Simulation summary

Within transition-state theory on HSE06-D3(BJ)//r2SCAN+rVV10, the reaction [C2H3O2]* + Hf(NO3)4 → NO3* + [C2H3O2]Hf(NO3)3* at a full inhibitor layer of acetic acid (bound by AcOH + OH* → C2H3O2* + H2O; 6.7 per nm²), less one molecule per cell, on amorphous HfO2 with 6.7 OH per nm² (1.19 nm² cell, gas at 10 Pa) (remark: not checked against measurements; from a constrained structure, not a true saddle; one patch of a glass that a learned potential made; with estimated vibrations) is found to have a log10 of the rate constant of the reaction from the adsorbed state in s⁻¹ (250 °C) of -5.3. The reaction [CH3S]* + Mo(CO)6 → [CH3S]Mo(CO)5* + CO at a full inhibitor layer of methanethiol (bound by MeSH → CH3S* + ½ H2; 6.2 per nm²) on clean TiN(100) (1.78 nm² cell) was studied in rev-vdW-DF2//r2SCAN+rVV10 (remark: not checked against measurements), where its reaction energy (from the separated reactants to the adsorbed products) equals 0.66 eV and its reaction energy (from the separated reactants to the separated products) equals 0.67 eV.